Simulation summary

formula; functional; result
In (101) (I4/mmm) on top of CuAl (001) (C2/m), fit 2; r²SCAN+rVV10; "work of separation 2.09 J/m²; shortest distance across 2.58 Å; contact potential -0.493 eV"
MgSe (100) (Fm-3m)/BaSnO₃ (100) (Pm-3m); r²SCAN+rVV10 with HSE06 band edges; "valence offset (film less substrate) 2.38 eV; conduction offset (film less substrate) 2.33 eV"